Computed values

Fm-3m RbH(100) on P63/mmc CuScO2(10-10) by r2SCAN+rVV10 with HSE06 band edges => valence band offset ΔE<sub>v</sub> (positive if lower in CuScO<sub>2</sub>) 0.01 eV, conduction band offset ΔE<sub>c</sub> (positive if lower in CuScO<sub>2</sub>) 0.26 eV
I41/amd ScVO4(101) on P-4m2 AlInP2(112) [zincblende (110)] by r2SCAN+rVV10 with HSE06 band edges => valence band offset ΔE<sub>v</sub> (positive if lower in AlInP<sub>2</sub>) -2.98 eV, conduction band offset ΔE<sub>c</sub> (positive if lower in AlInP<sub>2</sub>) -1.03 eV
I-42d CdSnP2(110) on I-42d MgGeAs2(110) by HSE (remark: not checked against measurements) => valence band offset ΔE<sub>v</sub> (positive if lower in MgGeAs<sub>2</sub>) -0.01 eV, conduction band offset ΔE<sub>c</sub> (positive if lower in MgGeAs<sub>2</sub>) -0.34 eV
C2/m Sc2Si2O7(010) on Fm-3m GeTe(111) by r2SCAN+rVV10 with HSE06 band edges => valence band offset ΔE<sub>v</sub> (positive if lower in GeTe) -4.30 eV, conduction band offset ΔE<sub>c</sub> (positive if lower in GeTe) 1.81 eV